Calculated properties

- Sr₂MnSnCl₈ (space group No. 10): r2SCAN+U+rVV10 shifted to the HSE06 gap onset of direct absorption at 1 per μm 4.31 eV, theoretical onset above band gap 0.23 eV, onset of direct absorption at 10 per μm 4.51 eV, direct absorption at 589 nm 0.00 per μm, efficiency of an ideal solar cell 0.5 μm thick by direct absorption 0.0 %
- CoSnGe (space group F-43m): r2SCAN meta-GGA permittivity at 633 nm (ε1) 10, permittivity at 633 nm (ε2) 22
- Ni₁₀GeB₃ (space group No. 225): r2SCAN meta-GGA energy of formation -0.2 eV per atom
- SrPd₃Se₄ (space group No. 223): r2SCAN meta-GGA nearest neighbours (Pd–Se) 2.50 Å, nearest neighbours (Sr–Se) 3.06 Å